Computed values

zinc-blende GaAs [F-43m], Os on Ga's site, in its lowest form at each charge; DFT-HSE06 (remark: the spin is unsure; a charge isn't stable at this strain); thermodynamic transition level ε(0/-1) relative to the valence band maximum at a hydrostatic volumetric strain of +1.5%: 1.200 eV; ε(0/-1) − E_VBM at +2% (001) biaxial strain, lowest-energy orientation: 1.002 eV